{"compound": "CsCl-type barium telluride", "method": "r²SCAN with spin–orbit coupling", "remark": "The undoped crystal's own electrons and holes change the coefficient by 10 μV/K or more up to 10¹⁸ per cm³ at 900 K, and the second set's often at heavier doping and lower temperature too. Those values hang on the gap, and on giving electrons and holes the same relaxation time. r2SCAN usually makes a gap too narrow. HSE06 gives these bands a gap of 1.42 eV", "600 K thermoelectric power (TEP) without doping [uV/K]": 56, "900 K thermoelectric power (TEP) without doping [uV/K]": 20}
{"compound": "Cd3ZnSe4", "space_group": "P-43m, No. 215", "method": "HSE06 with spin–orbit coupling", "900 K thermoelectric power (TEP) without doping [uV/K]": -633}
{"compound": "NiSiTe", "space_group": "Pca21, No. 29", "method": "HSE06 with spin–orbit coupling", "undoped c-axis Seebeck coefficient at 300 K [uV/K]": 30, "undoped c-axis Seebeck coefficient at 600 K [uV/K]": 52, "undoped c-axis Seebeck coefficient at 900 K [uV/K]": 58}
{"compound": "Ag6SiO4(SO4)", "space_group": "I41/amd", "method": "r²SCAN with spin–orbit coupling", "remark": "The undoped crystal's own electrons and holes change the coefficient by 10 μV/K or more up to 10¹⁹ per cm³ at 300 K, up to 10²⁰ at 600 K and up to 10²⁰ at 900 K, and the second set's often at heavier doping and lower temperature too. Those values, of which some even have their sign reversed, hang on the gap, and on giving electrons and holes the same relaxation time. r2SCAN usually makes a gap too narrow. HSE06 gives these bands a gap of 0.90 eV", "intrinsic Seebeck coefficient along the a axis at 300 K [uV/K]": -52, "intrinsic Seebeck coefficient along the a axis at 600 K [uV/K]": -53, "intrinsic Seebeck coefficient along the a axis at 900 K [uV/K]": -75, "undoped c-axis Seebeck coefficient at 300 K [uV/K]": -137, "undoped c-axis Seebeck coefficient at 600 K [uV/K]": -110, "undoped c-axis Seebeck coefficient at 900 K [uV/K]": -118}
{"compound": "Sr4Sn4O11", "space_group": "Pm", "method": "HSE06 with spin–orbit coupling", "600 K thermoelectric power (TEP) without doping [uV/K]": -317, "900 K thermoelectric power (TEP) without doping [uV/K]": -233}
{"compound": "AuOF", "space_group": "R-3, No. 148", "method": "r²SCAN with spin–orbit coupling", "remark": "The holes are so heavy that they may hop rather than move in bands, which the calculation assumes", "intrinsic Seebeck coefficient along the a axis at 900 K [uV/K]": -884, "undoped c-axis Seebeck coefficient at 900 K [uV/K]": -787}
{"compound": "SrBiO3", "space_group": "C2/c, No. 15", "method": "r²SCAN with spin–orbit coupling", "remark": "The undoped crystal's own electrons and holes change the coefficient by 10 μV/K or more up to 10¹⁸ per cm³ at 600 K and up to 10¹⁹ at 900 K, and the second set's often at heavier doping and lower temperature too. Those values, of which some even have their sign reversed, hang on the gap, and on giving electrons and holes the same relaxation time. r2SCAN usually makes a gap too narrow. HSE06 gives these bands a gap of 1.29 eV", "Seebeck coefficient along the most conductive principal axis at 600 K without doping [uV/K]": -383, "Seebeck coefficient along the most conductive principal axis at 900 K without doping [uV/K]": -297, "zero-doping Seebeck coefficient at 600 K in the second most conductive principal direction [uV/K]": -121, "zero-doping Seebeck coefficient at 900 K in the second most conductive principal direction [uV/K]": -109, "600 K undoped thermopower along the axis of third-highest σ [uV/K]": -443, "900 K undoped thermopower along the axis of third-highest σ [uV/K]": -283}
{"compound": "Ca2Bi2O2Se3", "space_group": "C2/m, No. 12", "method": "r²SCAN with spin–orbit coupling", "remark": "The undoped crystal's own electrons and holes change the coefficient by 10 μV/K or more up to 10¹⁸ per cm³ at 900 K, and the second set's often at heavier doping and lower temperature too. Those values hang on the gap, and on giving electrons and holes the same relaxation time. r2SCAN usually makes a gap too narrow. HSE06 gives these bands a gap of 0.97 eV", "Seebeck coefficient along the most conductive principal axis at 600 K without doping [uV/K]": 313, "Seebeck coefficient along the most conductive principal axis at 900 K without doping [uV/K]": 245, "zero-doping Seebeck coefficient at 600 K in the second most conductive principal direction [uV/K]": -128, "zero-doping Seebeck coefficient at 900 K in the second most conductive principal direction [uV/K]": -35, "600 K undoped thermopower along the axis of third-highest σ [uV/K]": 550, "900 K undoped thermopower along the axis of third-highest σ [uV/K]": 424}
{"compound": "BiGaSe3", "space_group": "Ama2, No. 40", "method": "HSE06 with spin–orbit coupling", "900 K thermoelectric power (TEP) without doping [uV/K]": -310}
{"compound": "Ca3CrN4", "space_group": "Pnma, No. 62", "method": "r²SCAN with spin–orbit coupling", "900 K thermoelectric power (TEP) without doping [uV/K]": -32}
{"compound": "SrLa2Ta2N6", "space_group": "I4/mmm, No. 139", "method": "HSE06 with spin–orbit coupling", "600 K thermoelectric power (TEP) without doping [uV/K]": -153, "900 K thermoelectric power (TEP) without doping [uV/K]": -131}
{"compound": "Ba3In2P4", "space_group": "C2/c, No. 15", "method": "r²SCAN with spin–orbit coupling", "900 K thermoelectric power (TEP) without doping [uV/K]": 52}